crystal  symmetry  case  functional  result
GaGeO3  P-31m  -  mBJ  orientationally averaged effective hole mass (harmonic average) 1.057 mₑ
ZrFe3B2  P6/mmm  Ga at the B position (Ga_B), 1 in 12  v2-sregTM  density of states N(E) averaged over approximately E_F ± 0.4 eV 0.724 states/eV per atom; spin polarization near the Fermi level -45.77 %; total magnetization of the cell 18 Bohr magnetons; maximum spin magnetic moment on a single atom 1.246 Bohr magnetons
Ba2Pd6GaAs  R-3m  (11-20) surface, 9.9 Å film  HISS  electron work function 3.78 eV
ordered CuInSe1.25S0.75  Imm2  -  DFT (r2SCAN)  lowest photon energy hν with α ≥ 10 μm⁻¹ 1.663 eV; reflectance R at λ = 589 nm 26.93 %; optical constant n at 589 nm 2.905; imaginary part of the refractive index at 589 nm 0.809; optical constant n at 193 nm 1.822; imaginary part of the refractive index at 193 nm 1.713
BaCrSeO6  C2  -  MS0  calculated largest E_g near the Fermi energy 1.209 eV; calculated gap between the highest occupied and lowest unoccupied levels 1.209 eV
rock-salt KCl  Fm-3m  neutral K vacancy (V_K), 32-atom cell  hybrid DFT (HSE06)  total magnetization of the cell 1 Bohr magnetons; maximum spin magnetic moment on a single atom 0.141 Bohr magnetons
CrIrAl2  Fm-3m  neutral Al vacancy (V_Al), 32-atom cell, from the pure elements  DFT (r2SCAN)  ΔE_f 1.75 eV
In7Te10  R32  Bi at the In position (Bi_In) (site 3 of 3), 1 in 14  DFT (r2SCAN)  substitutional energy 1.09 eV